{"compound": "MgCo2O3", "space_group": "P3m1, no. 156", "method": "rigid-ion Morse (force field)", "volume [Å³/atom]": 12.1}
{"compound": "Mo2Ru3", "space_group": "R-3m, no. 166", "system": "+1% biaxial strain in the (10-10) plane", "method": "PW91", "density of states within about 0.2 eV of the Fermi level [states/eV per atom]": 1.246}